{"compound": "trigonal RhPt2Ga2", "space_group": "P-3m1", "system": "(10-10)-oriented surface, d_slab = 10.7 Å", "method": "r²SCAN", "average nearest-neighbour interatomic distance [Å]": 2.479, "slab thickness d between the centres of the outermost atoms [Å]": 9.576, "shortest interatomic distance [Å]": 2.396}
{"compound": "hexagonal SrGaSi", "space_group": "P-6m2", "system": "(11-20)-oriented surface, d_slab = 16.6 Å", "method": "HSE12s", "work function φ [eV]": 3.78}
{"compound": "trigonal BaBi2O6", "space_group": "P-31m", "system": "(11-20)-oriented surface, d_slab = 11.2 Å", "method": "r2SCAN+D4", "ionisation energy [eV]": 7.25}
{"compound": "monoclinic Cd2Zn4S3Se3", "space_group": "Pm", "system": "point defect Cl_Se (site 2 of 3), 1 out of 6", "method": "MACE-MPA-0+D3(BJ) (machine-learned potential)", "energy of substitution [eV]": -0.13}
{"compound": "rhombohedral Sr5Mg", "space_group": "R32", "method": "GGA-PBEsol", "E_f [eV per atom]": 0.05}
{"compound": "Cd5SeTe4", "space_group": "I-4m2", "system": "neutral Cd interstitial, 30-atom cell, from the pure elements", "method": "PET-MAD-S 1.6 (machine-learned potential)", "formation energy [eV]": 1.54}
{"compound": "orthorhombic Mg5Rh6Bi", "space_group": "Cmmm", "system": "(010)-oriented surface, d_slab = 6.6 Å", "method": "N12", "DOS near E_F (about ±0.2 eV) [states/eV per atom]": 0.666}
{"compound": "Ge2Si3C2", "space_group": "Cm", "system": "neutral C-on-Ge antisite (site 1 of 4), 42-atom cell, from the pure elements", "method": "HSE06", "remark": "doubtful: it includes the strain energy of another functional's geometry", "formation energy [eV]": -1.33}
{"compound": "Cs4HCl2Br", "space_group": "P2/m", "system": "Rb substituting for Cs (next to 2 Br, 3 Cl and 1 H), 1 in 16", "method": "r²SCAN", "energy of substitution [eV]": 0.05}
{"compound": "Bi5SbS4Te5", "space_group": "Cm", "method": "r2SCAN+D3(BJ)", "mean spacing of neighbouring layers [Å]": 10.08}
{"compound": "tetragonal Ta3Pt4", "space_group": "I4/mmm", "system": "(110)-oriented surface, d_slab = 7.1 Å", "method": "r2SCAN+SOC", "DOS near E_F (about ±0.2 eV) [states/eV per atom]": 0.591}
{"compound": "MgSn3Zn2O6", "space_group": "Pmm2", "system": "neutral Sn interstitial, 24-atom cell", "method": "r2SCAN0", "theoretical widest DOS gap near the Fermi level E_F [eV]": 1.345, "theoretical HOMO-LUMO energy gap ΔE_HL [eV]": 1.345}
{"compound": "rhombohedral V2ZnN", "space_group": "R-3m", "method": "r2SCAN+D3(BJ)", "DOS near E_F (about ±0.4 eV) [states/eV per atom]": 0.663}
{"compound": "trigonal Ru2Rh", "space_group": "P-3m1", "method": "r²SCAN", "lattice parameter a [Å]": 2.702, "lattice constant c [Å]": 12.88}
{"compound": "MnCoSn4", "system": "(100) film, about 10 Å thick, with In for the outermost Sn", "method": "GGA-PBEsol", "work function φ [eV]": 4.05}
{"compound": "trigonal MgZn2N2", "space_group": "P-3m1", "system": "(10-11)-oriented surface, d_slab = 12.8 Å", "method": "PBEsol+D3", "ionisation energy [eV]": 3.64}
{"compound": "tetragonal TiNb2", "space_group": "I4/mmm", "method": "GGA-PBEsol", "theoretical energy gap [eV]": 0.00}
{"compound": "orthorhombic FrNaLiP", "space_group": "Pmn2_1", "method": "GGA-PBEsol", "longitudinal sound velocity v_l (polycrystalline) [km s⁻¹]": 2.652, "speed of sound (shear waves, polycrystal) [km s⁻¹]": 1.402, "elastic Debye temperature θ_D [K]": 152.9}
{"compound": "B19 WIr", "space_group": "Pmma", "system": "(110) surface, 8.2 Å film", "method": "r²SCAN", "work function φ [eV]": 4.54}
{"compound": "AgCu4", "space_group": "P4/nmm", "system": "(001) surface, 17.1 Å film", "method": "GGA-PBEsol", "average nearest-neighbour interatomic distance [Å]": 2.520, "slab thickness d between the centres of the outermost atoms [Å]": 14.88, "shortest interatomic distance [Å]": 2.477}
{"compound": "cubic CsRb3Pb4Br12", "space_group": "Im-3m", "method": "DD-r2SCANH", "theoretical energy gap [eV]": 3.03}
{"compound": "triclinic Ga3BAs4", "space_group": "P1", "system": "neutral point defect V_As (site 1 of 4), 32 atoms per supercell, pure elements as reference", "method": "GGA-PBEsol", "formation energy [eV]": 2.54}
{"compound": "Ni5Si", "space_group": "P-62m", "system": "(10-10) surface, 14.7 Å film", "method": "HSE06", "remark": "doubtful: it includes the strain energy of another functional's geometry", "surface energy γ [J m-2]": 2.34}
{"compound": "monoclinic CuIrS2", "space_group": "P2/m", "system": "(100)-oriented surface, d_slab = 17.7 Å", "method": "HSE06", "electron affinity (EA) [eV]": 2.88}